{"compound": "MgSc2Mn", "space_group": "P4/mmm", "system": "(110) surface, 4.5 Å film", "method": "hybrid DFT (HSE06)", "near-Fermi-level density of states (DOS, window half-width ≈ 0.2 eV) [states/eV per atom]": 0.596, "spin polarization around the Fermi energy [%]": 30.80, "highest spin moment of any atom [μB]": 3.692}
{"compound": "WPtNi2", "space_group": "I-4m2", "method": "DFT (PBEsol)", "calculated bandgap energy [eV]": 0.00}
{"compound": "orthorhombic MnPt2Cu5", "space_group": "Pbam", "system": "neutral missing Pt atom, 32 atoms per supercell", "method": "r2SCAN+rVV10", "near-Fermi-level density of states (DOS, window half-width ≈ 0.4 eV) [states/eV per atom]": 0.305, "total spin moment m_s of the cell [μB]": 0.057, "highest spin moment of any atom [μB]": 4.120}
{"compound": "tetragonal SrAgAl3Ga3", "space_group": "P4mm", "method": "PET-OMAD-S (machine-learned potential)", "isotropic aggregate V_S [km/s]": 1.969, "elastic Debye temperature θ_D [K]": 243.0}
{"compound": "tetragonal NpPd2Si2", "space_group": "I4/mmm", "system": "Si-site Sb, 1 out of 10", "method": "DFT (r2SCAN)", "remark": "not the ground state; doubtful: it includes the strain energy of another functional's geometry", "energy of substitution [eV]": 0.52}
{"compound": "orthorhombic germanium disulfide(010) surface", "space_group": "Fdd2", "system": "20.7 Å slab", "method": "HISS", "calculated bandgap energy [eV]": 3.26, "experiment": "bulk GeS2 (amorphous): optical gap 3.07 eV (298 K, Tauc gap)"}
{"compound": "B-Ta2O5", "space_group": "C2/c", "system": "Se substituting for Ta, 1 in 12", "method": "DFT (PBEsol)", "energy of substitution [eV]": 9.07}
{"compound": "rhombohedral CaGa2As2O7", "space_group": "R32", "method": "r2SCAN+rVV10", "remark": "doubtful: it includes the strain energy of another functional's geometry", "formation enthalpy [eV/atom]": -2.04}
{"compound": "InAl3B2P6", "space_group": "P1", "system": "Ge substituting for In, 1 in 4", "method": "DFT (PBEsol)", "energy of substitution [eV]": 0.31}
{"compound": "orthorhombic Au3Ag4(010) surface", "space_group": "Immm", "system": "8.2 Å slab", "method": "DFT (r2SCAN)", "near-Fermi-level density of states (DOS, window half-width ≈ 0.2 eV) [states/eV per atom]": 0.285}
{"compound": "ZnTiO3", "space_group": "P-1", "method": "r2SCAN+D3(BJ)", "volume per atom [A^3/atom]": 13.8}
{"compound": "tetragonal Ta3B2(101) surface", "space_group": "P4/mbm", "system": "4.3 Å slab", "method": "DFT (PBEsol)", "surface formation energy [J m-2]": 3.89}